Calculated properties

crystal, case, method, remark, result
Al(N(CH3)2)Cp adsorbed on Al-terminated γ-TiAl(110), -, optB88-vdW//rev-vdW-DF2, the same calculation in rev-vdW-DF2 missed its lab check, "formation energy ΔEf with respect to solid aluminum and gaseous CH₄, NH₃ and H₂ 5.13 eV"
a Si vacancy near the interface of HfO2 on Si(001), "1.7 Å into the Si from interface 1, the upper (001) face of Si against HfO2, at a site bonded to 4 Si, Fermi level at the VBM of Si, against Si", DFT-r2SCAN, one site in one model; the carrier is trapped on other atoms nearby; not checked against measurements, formation energy for a defect charge of -2 4.75 eV
interstitially incorporated O₂ molecule in underdense amorphous InGaZnO₄ (density 5.24 g cm⁻³), "next to a void, where at charge 0 it settles as triplet-state O₂, both O atoms lacking metal bonds, Fermi level at the bottom of the conduction band, O₂ gas as the reference state", DD-PBE0, "a learned potential made the glass; not checked against measurements, and a related check on crystals missed; without dispersion; one site in one model", energy of formation for charge state 0 0.05 eV
H interstitial in an amorphous In-Ga mixed oxide (In:Ga = 1:1 by moles of metal), "averaged over sites, Fermi level at EC, chemical potential from ½H₂", DFT-r2SCAN, a learned potential made the glass; not checked against measurements, energy of formation for charge state +1 -0.89 eV; formation energy of the defect with charge -1 (non-hydride configurations excluded at charge -1) 1.31 eV
CH3C(CH2)C(CH3)CH3 adsorbed on Ru(10-15), -, r2SCAN+rVV10//rev-vdW-DF2, the same calculation in rev-vdW-DF2 missed its lab check, formation energy relative to CH₄(g) and H₂(g) 2.81 eV
interstitial O in amorphous In-Zn oxide (In:Zn = 5:1), "at a site where it rests at charge 0 as a peroxide ion, with O bonded to In at 2.11 Å, In at 2.17 Å, and O bonded to In at 2.12 Å, In at 2.16 Å, Fermi level at the conduction band minimum, against ½O2", DD-PBE0, "a learned potential made the glass; not checked against measurements, and a related check on crystals missed; one site in one model", energy of formation for charge state 0 0.78 eV
adsorbed Ta(NH)Cl species on the N-terminated (101̄1) facet of ε-phase TaN, -, rev-vdW-DF2, this method missed its lab check, "formation energy ΔEf with respect to solid tantalum and gaseous HCl, NH₃ and H₂ -3.30 eV"
adsorbed CH₂CCHCCH₂ on Al/Sc-terminated Al₃Sc(111), -, optB88-vdW//rev-vdW-DF2, the same calculation in rev-vdW-DF2 missed its lab check, formation energy relative to CH₄(g) and H₂(g) 5.36 eV
BN adsorbed on the Rh(211) surface, -, optB88-vdW//rev-vdW-DF2, the same calculation in rev-vdW-DF2 missed its lab check, "ΔEf (vs. BH₃(g), NH₃(g), H₂(g)) -1.82 eV"
SiHCl₂ adsorbed on Si-terminated t-WSi₂(112), -, rev-vdW-DF2, "this method missed its lab check; some starts fell apart, so it may be short-lived", "ΔEf (vs. HCl(g), SiH₄(g), H₂(g)) -2.65 eV"
BHI adsorbed on the Mo(110) surface, -, rev-vdW-DF2, "this method missed its lab check; some starts fell apart, so it may be short-lived", "ΔEf (vs. BH₃(g), HI(g), H₂(g)) -3.27 eV"
interstitial H near the interface of SiO2 on Si(001) (model 2), "0.1 Å into the Si from interface 2, bonded to 2 Si at charge +1, bonded to 1 Si at charge -1, Fermi level at the VBM of Si, against H2 molecules", DFT-r2SCAN, one site in one model; not checked against measurements, formation energy for a defect charge of 0 0.83 eV